First-principles data

crystal & symmetry & method & result & measured \\
\hline
Mo$_{3}$C$_{2}$ & C2/m, no. 12 & DFT (LDA) & density 9.24 g/cm³; energy above competing phases 96 meV/atom; states at Fermi level 0.57 per eV per atom & - \\
Cu$_{6}$Pd$_{3}$Te$_{5}$ & I4/mmm, no. 139 & r²SCAN+rVV10 & density 8.56 g/cm³; energy above competing phases 95 meV/atom; cohesive energy 3.73 eV/atom; states at Fermi level 0.44 per eV per atom & - \\
β-NaVO3 & Pnma & r²SCAN+rVV10 & density 3.05 g/cm³; energy above competing phases 8 meV/atom; cohesive energy 5.43 eV/atom & density = 2.92 g/cm³ (β, metamunirite, calculated from unit cell, X-ray) \\
NaGaSi$_{3}$As$_{2}$ & R3m, no. 160 & DFT-r2SCAN & density 3.54 g/cm³; energy above competing phases 43 meV/atom; cohesive energy 3.64 eV/atom & - \\
Zn$_{2}$Si$_{5}$O$_{12}$ & P2$_{1}$, no. 4 & DFT-r2SCAN & density 2.99 g/cm³; energy above competing phases 29 meV/atom; cohesive energy 5.89 eV/atom & - \\
CaHf$_{6}$TiCo$_{6}$PtSb$_{7}$As & R3m, no. 160 & DFT-r2SCAN & density 9.85 g/cm³; energy above competing phases 17 meV/atom; cohesive energy 5.11 eV/atom & - \\
Zr$_{3}$TaO$_{3}$NS$_{4}$ & C2/m, no. 12 & DFT-r2SCAN & density 6.58 g/cm³; energy above competing phases 107 meV/atom; cohesive energy 6.48 eV/atom & - \\
CaHf$_{2}$Sn$_{4}$ & I4/mmm, no. 139 & DFT-r2SCAN & density 8.53 g/cm³; energy above competing phases 158 meV/atom; cohesive energy 4.28 eV/atom; states at Fermi level 0.51 per eV per atom & - \\
Ru$_4$CuLiO$_8$ & F$\bar{4}$3m & DFT-r2SCAN & density 6.66 g/cm³; energy above competing phases 81 meV/atom; cohesive energy 4.93 eV/atom; states at Fermi level 0.16 per eV per atom & - \\
CuBe$_{4}$CoO$_{6}$ & R$\bar{3}$m, no. 166 & r²SCAN+U & density 4.51 g/cm³; energy above competing phases 16 meV/atom & - \\
Ba$_{4}$SrFeRu$_{2}$O$_{12}$ & Fmm2, no. 42 & r²SCAN+U & density 6.20 g/cm³; energy above competing phases 53 meV/atom & - \\
Y$_{4}$N$_{3}$Br & R$\bar{3}$m, no. 166 & r²SCAN+rVV10 & density 5.83 g/cm³; cohesive energy 5.96 eV/atom; states at Fermi level 0.412 per eV per atom & - \\